First-principles data

Task: estimate the PBEsol result for the Ge<sub>i</sub><sup>×</sup> defect in ordered Si<sub>0.25</sub>Ge<sub>0.75</sub>O<sub>2</sub> [C2] (vs. pure elements, 24 atoms/cell).
Answer: energy of formation 1.6 eV

Q: What does PET-MAD-S 1.6 (machine-learned potential) give for the P<sub>C</sub> defect in rock-salt vanadium carbide (substitution level 1/16)?
A: The ΔE<sub>sub</sub> is 1.4 eV.

Q: What does MACE-MPA-0 (machine-learned potential) give for a (11-20) slab of Si<sub>2</sub>CGe [R3m] (5.2 Å slab)?
A: The γ<sub>surf</sub> is 0.9 J m-2.

Q: What does PBEsol give for the Zn<sub>i</sub><sup>×</sup> defect in ScZnInO<sub>4</sub> [R3m] (supercell size: 28 atoms)?
A: The maximum atomic displacement in the host lattice is 1.233 Å.

Task: estimate the LDA result for a (0001) thin film of Pt<sub>2</sub>Rh (thickness ≈ 14 Å, indexed as {111} in the underlying cubic cell, Au substituted for the outermost Pt).
Answer: N(E) within ~0.2 eV of E<sub>F</sub> 1.598 states/eV per atom

Q: What does PBEsol give for TaFe [Pm-3m]?
A: The ν<sub>VRH</sub> is 0.362, the v<sub>L</sub> (polycrystal) is 4.898 km s⁻¹, the shear sound speed (polycrystalline) is 2.280 km s⁻¹ and the Debye characteristic temperature from elastic data is 318.2 K.

Q: What does r2SCAN give for a (10-11) slab of ilmenite-type potassium metaantimonate (13.6 Å slab)?
A: The γ<sub>surf</sub> is 0.7 J m-2.

Q: What does HSE06 give for a (110) slab of zinc-blende indium nitride (14.1 Å slab)?
A: The computed min. direct gap is 0.912 eV.
Measurements on bulk InN (zincblende, F-43m) find a band gap of 0.61 eV (direct).